Simulation summary

## cubic perovskite BZO, oxygen-site nitrogen (N<sub>O</sub>), with 4.17% nitrogen
GGA-PBEsol results
net magnetic moment of the simulation cell (spin only): 1 μB

## tetragonal scheelite BiVO4 (I41/a), Cl substituting for O, 12.5% Cl
LDA results
net magnetic moment of the simulation cell (spin only): 1 μB
largest atomic spin magnetic moment: 1.002 μB

## vacancy-ordered double perovskite Cs2PtBr6 (Fm-3m), In substituting for Pt, 1 in 4
TPSS results
remark: doubtful
net magnetic moment of the simulation cell (spin only): 0.001 μB
largest atomic spin magnetic moment: 0.000 μB

## ScTaO4 (Cmmm), neutral Sc-on-Ta antisite, 24-atom cell
WC results
remark: doubtful: the moment doesn't fit the electron count, so bands are partly filled on this k-mesh
net magnetic moment of the simulation cell (spin only): 0.625 μB
largest atomic spin magnetic moment: 0.103 μB

## trigonal MgZn<sub>2</sub>Te<sub>3</sub> (P3m1), neutral zinc vacancy (V<sub>Zn</sub>) (site 4 of 4), 36 atoms per supercell
LDA results
remark: doubtful
net magnetic moment of the simulation cell (spin only): 0.004 μB

## trigonal ordered In<sub>0.75</sub>Ga<sub>0.25</sub>Te<sub>0.25</sub>Se<sub>0.75</sub> (P3m1), indium-site silicon (Si<sub>In</sub>) (next to 1 In and 3 Se), with 16.7% silicon
r2SCAN+D3(BJ) results
remark: doubtful
net magnetic moment of the simulation cell (spin only): 0.184 μB
largest atomic spin magnetic moment: 0.056 μB

## rhombohedral ordered GaP<sub>0.5</sub>Sb<sub>0.5</sub> (R3m), phosphorus-site sulfur (S<sub>P</sub>) (site 1 of 2), with 25% sulfur
GGA-PBE results
remark: doubtful
net magnetic moment of the simulation cell (spin only): 0.102 μB
largest atomic spin magnetic moment: 0.034 μB

## normal spinel magnesium orthotitanate, neutral magnesium antisite on the titanium site (Mg<sub>Ti</sub>), 28 atoms per supercell
LDA results
remark: doubtful: a missing or small moment may come from starting with too little spin, or none
net magnetic moment of the simulation cell (spin only): 0.000 μB
largest atomic spin magnetic moment: 0.000 μB